DFT results

[LDA] SrCu [R-3m], (11-20) surface, 8.5 Å film (remark: doubtful): N(E) within ~0.2 eV of EF = 0.516 states/eV per atom
[optB86b-vdW] (001) monoclinic RhTa surface [P2/m], thickness t = 18.1 Å: N(E) within ~0.2 eV of EF = 0.913 states/eV per atom